With r²SCAN, we obtain for Au2GeS3 [Cmc21, #36] a formation energy of -0.20 eV per atom. Calculations on Li5SbO5 [C2/m, #12] with r2SCAN+rVV10 yield a formation energy of -2.07 eV per atom.